First-principles data

Within GGA-PBEsol, gallium sesquisulfide (Ga2S3) (R-3c) is found to have a hole mass (harmonic mean over directions) of 0.550 m_e.
ordered CdS0.8Se0.2 (R3m) (at 4 GPa) was studied in mBJ, where its hole mass (harmonic mean over directions) equals 0.587 m_e.
Within GGA-PBE, ScGaInAlO6 (Cm) (+1.6% uniaxial strain along [010], other dimensions held) (remark: doubtful) is found to have a hole mass (harmonic mean over directions) of 2.041 m_e.
β-zirconium nitride chloride (-1.5% biaxial strain in the (0001) plane) was studied in rev-vdW-DF2, where its hole mass (harmonic mean over directions) equals 0.851 m_e, its energy relative to the unstrained cell equals 6.221 meV/atom and its mean in-plane stress, positive in tension equals -3.780 GPa.
YNbO4 (P-4m2) was studied in mBJ (remark: doubtful), where its hole mass (harmonic mean over directions) equals 1.553 m_e.
Se (P3121) (+1.5% biaxial strain in the (0001) plane, other dimensions held) was studied in LDA, where its hole mass (harmonic mean over directions) equals 0.241 m_e. As measured, unstrained Se (trigonal, P3121) has a hole mass of 1.4 m_e (density-of-states).
rubidium hydroxide (RbOH) (Cmcm) (+3% shear strain between [010] and [001]) was studied in LDA, where its hole mass (harmonic mean over directions) equals 1.579 m_e, its energy relative to the unstrained cell equals 0.030 meV/atom and its shear stress equals 0.055 GPa.
In5AlSb6 (P-4m2) (at 6 GPa) was studied in LDA, where its hole mass (harmonic mean over directions) equals 0.059 m_e.
ZnPdO2 (Pmna) was studied in GGA-PBE, where its hole mass (harmonic mean over directions) equals 1.225 m_e.
quartz (silicon dioxide) (P3221) (+0.75% biaxial strain in the (11-20) plane) was studied in PBE+D3(BJ) (remark: doubtful), where its hole mass (harmonic mean over directions) equals 3.162 m_e.
Y2HgZrO6 (P21/c) was studied in GGA-PBEsol, where its hole mass (harmonic mean over directions) equals 1.541 m_e.
Within PBE+D3(BJ), RbPbI2Br (Pmmm) (at 4 GPa) is found to have a hole mass (harmonic mean over directions) of 0.267 m_e.
Within GGA-PBEsol, BaSr2Zr3O9 (P-3m1) (remark: doubtful) is found to have a hole mass (harmonic mean over directions) of 1.256 m_e.
Within GGA-PBEsol, Rb2AgYCl6 (Fm-3m) is found to have a hole mass (harmonic mean over directions) of 0.821 m_e.
Pb2ZrTiO6 (R3m) (-0.8% biaxial strain in the (0001) plane) was studied in LDA, where its hole mass (harmonic mean over directions) equals 0.579 m_e, its energy relative to the unstrained cell equals 1.627 meV/atom and its mean in-plane stress, positive in tension equals -2.525 GPa.
Within GGA-PBE, ScGa2Al2N5 (R3m) is found to have a hole mass (harmonic mean over directions) of 0.696 m_e.